DFT results

## amorphous HfO2 on amorphous InGaZn4O7, Ga atom (bonded to 3 O at 1.76 to 1.80 Å; 1.8 Å from the defect's centre; 2.7 Å into the amorphous InGaZn4O7 from the interface) at an O vacancy (charge +2; 2.0 Å into the amorphous InGaZn4O7 from the interface) in a stack
HSE06 ΔSCF results
remark: atoms' shifts narrowly missed their lab check; one small model of the interface; includes a wider rearrangement of the stack; atoms move off their sites
core-level Ga 2p binding-energy shift (relative to the mean line inside the amorphous InGaZn4O7 without the defect): 0.71 eV

## HfO2/SiO2 on Si0.75Ge0.25(001) strained to Si, Ge atom (bonded to 3 Si at 2.40 to 2.48 Å; 2.0 Å from the defect's centre; 7.4 Å into the Si0.75Ge0.25 from the Si0.75Ge0.25/SiO2 interface at the channel's lower face) at a Si vacancy (charge -1; spin moment 1 μB; 7.3 Å into the Si0.75Ge0.25 from the Si0.75Ge0.25/SiO2 interface at the channel's upper face) in a stack
HSE06 ΔSCF results
remark: atoms' shifts narrowly missed their lab check; one small model of the interface; the alloy is an ordered stand-in; the mean of any spin-split line
core-level Ge 2p binding-energy shift (relative to the mean line inside the Si0.75Ge0.25 without the defect): -0.97 eV

## reaction of HF with GeH₂F–SiH₃ (model compound for SiGe) that cleaves the Ge–Si linkage in aqueous solution, 1 M etchant, +3 explicit H2O, direct reaction, no adduct formed
PBE0-D3(BJ)/SMD//B3LYP-D4 results
remark: this method missed its lab check; ωB97M-V's barriers for Ge and SiGe are far above those from measured etch rates
Gibbs energy barrier at 25 °C (largest rise from the reactants or any minimum reached first): 157.1 kJ/mol
log10 of the Eyring rate per bond in s⁻¹ (25 °C, 1 mol/L of etchant): -14.7

## amorphous InGaZnO₄ quenched at 3 K/ps, In atom (bonded to 5 O; 3.66 Å from the defect) at interstitial H (charge +1; as a hydroxyl; nearest metals Ga at 2.5 Å, In at 2.7 Å, Ga at 2.9 Å, In at 3.1 Å and Zn at 3.1 Å)
LAK on r2SCAN geometries results
remark: such values missed their lab check, which had only other elements; a learned potential made the glass
quadrupole coupling C_Q of ¹¹⁵In: 374 MHz